First-principles data

[MACE-MPA-0 (machine-learned potential)] Sc₂PdIn (F4̄3m) (remark: without LO-TO splitting): top optical phonon = 209 cm⁻¹
[GGA-PBE] ScInN2 (R-3m): volume = 12.3 Å³ per atom
[GGA-PBEsol] Nb₂CoInS₂ (Pm): density of states within about 0.2 eV of the Fermi level = 0.471 states/eV per atom
[optB86b-vdW] Be (beryllium) (P6₃/mmc), +0.8% (0001) biaxial strain (remark: without LO-TO splitting): top optical phonon = 681 cm⁻¹
[GGA-PBEsol] LuLaRu6Ge4 (P6/mmm), at 3 GPa: theoretical band gap = 0.00 eV
[GGA-PBEsol] YScAl₂O₆ (P2₁/c): mean electron mass = 0.47 electron masses
[LAK] Ca₄PdO₆ (R3̄c): volume = 13.0 Å³ per atom
[MACE-MPA-0 (machine-learned potential)] ordered ZnS₀.₇₅Te₀.₂₅ (Cm), P = 4 GPa: volume = 21.2 Å³ per atom